r²SCAN predicts that the Mössbauer signal from 237Np nuclei in cesium uranium neptunium oxide (CsUNpO6) in Imma, #74 has a Np IS vs. NpAl2 of -38 mm/s.

r2SCAN+rVV10 gives thallium lead uranium selenide (Tl2PbUSe4) in P2/m, #10 a distance between the nearest uranium and selenium atoms of 2.80 Å, a distance between the nearest lead and selenium atoms of 3.04 Å and a distance between the nearest thallium and selenium atoms of 3.20 Å.

r²SCAN predicts that intermetallic Fe3Pd4 in C2/m, #12 has an average Fe Bader charge of 0.53 e and an average Pd Bader charge of -0.40 e.

r²SCAN predicts that Ca12Au5N2 in C2/m has an average Bader volume of Ca of 17.1 Å^3, an average Bader volume of Au of 55.5 Å^3 and an average Bader volume of N of 23.5 Å^3.

r²SCAN gives intermetallic Mg5TaIr6 in Immm, #71 a free-carrier plasma energy without interband screening of 5.50 eV, a lowest of the three principal unscreened plasma energies of 4.82 eV, a ħω of the lowest plasmon of 19.35 eV, a LSPR quality factor −ε′/ε″ (λ = 633 nm) of 0.02, a solar absorptance of an opaque sample of 39 % and a visible light transmittance of a 10 nm film of 25 %.

r2SCAN+U+rVV10 shifted to the HSE06 gap predicts that sodium thallium manganese chloride (Na3Tl3MnCl8) in R-3m, #166 has a direct absorption edge (α = 1 μm⁻¹) of 4.69 eV, a calculated absorption onset energy minus bandgap of 0.89 eV, a direct absorption edge (α = 10 μm⁻¹) of 4.86 eV, an absorption coefficient at 589 nm from direct transitions of 0.00 per μm and an ideal solar conversion efficiency of a 0.5 micron thick PV cell without phonon-assisted absorption of 0.0 %.

r²SCAN predicts that intermetallic BaNi3Al2 in P6/mmm, #191 has an electric field gradient V_zz at Ba of 14.2 ×10²¹ V/m², an EFG asymmetry parameter η at the Ba site of 0.00, an absolute value of eQV_zz/h at the barium nucleus of 80.8 MHz, a Ba NQR frequency ν_NQR (highest line) of 40.4 MHz, an electric field gradient V_zz at Ni of -1.32 ×10²¹ V/m² and an EFG asymmetry parameter η at the Ni site of 0.44.

r2SCAN+U gives lanthanum nickel palladium oxide (La2NiPdO6) in C2/m, #12 (remark: elastically unstable) a single-crystal elastic constant C11 of 245 GPa, a single-crystal elastic constant C12 of 114 GPa, a single-crystal elastic constant C13 of 143 GPa, a single-crystal elastic constant C22 of 270 GPa, a single-crystal elastic constant C23 of 118 GPa and a single-crystal elastic constant C33 of 261 GPa.

r²SCAN predicts that TlNbV2O8 in Pnma has an electric field gradient V_zz at Tl of -7.25 ×10²¹ V/m², an EFG asymmetry parameter η at the Tl site of 0.65, an electric field gradient V_zz at Nb of -1.57 ×10²¹ V/m², an EFG asymmetry parameter η at the Nb site of 0.71, an absolute value of eQV_zz/h at the niobium nucleus of 12.2 MHz and a Nb NQR frequency ν_NQR (highest line) of 1.95 MHz.

r²SCAN predicts that intermetallic Sr2Ag4In3Ga in P-4m2, #115 has a plasma energy ħω_p of 5.51 eV, a √⟨v_F²⟩ of 7.44 ×10⁵ m/s, an interconnect figure of merit ρλ of 12.6 ×10⁻¹⁶ Ω m², a lowest plasma frequency ω_p of 4.21 eV, a maximum plasma frequency of 6.05 eV and a product of resistivity and electron mean free path along the most favourable axis of 10.3 ×10⁻¹⁶ Ω m².

r2SCAN+rVV10 gives C6H4BF3N2Se in P-1, #2 an energy above the convex hull of 264 meV/atom, an energy of cohesion of 5.18 eV/atom and a mass density of 2.19 g/cm³.

r2SCAN+U predicts that Sr2YCu2NiO7 in Ima2 has an energy above the convex hull of 60 meV/atom and a mass density of 5.61 g/cm³.

r2SCAN+rVV10 gives C5H4N2O4Zn in P21/c, #14 an energy above the convex hull of 146 meV/atom, an energy of cohesion of 5.06 eV/atom and a mass density of 2.34 g/cm³.

r²SCAN gives intermetallic Sr2CaPt4Zn3 in P-4m2, #115 a per-atom electron population of the occupied Pt(5d) states of 9.4, a Pt 5d-band center vs. E_F (occupied states) of -3.08 eV, a per-atom electron population of the occupied Zn(3d) states of 10 and a Zn 3d-band center vs. E_F (occupied states) of -7.30 eV.

r²SCAN gives intermetallic Pt4Ag in I4/mmm, #139 an interband imaginary permittivity ε″ at 3 eV of 12 and an interband imaginary permittivity ε″ at 5 eV of 4.6.

r²SCAN predicts that Ag2Ta2O3F6 in P212121, #19 has an average Bader volume of Ag of 19.3 Å^3, an average Bader volume of Ta of 8.9 Å^3, an average Bader volume of O of 15.1 Å^3 and an average Bader volume of F of 13.6 Å^3.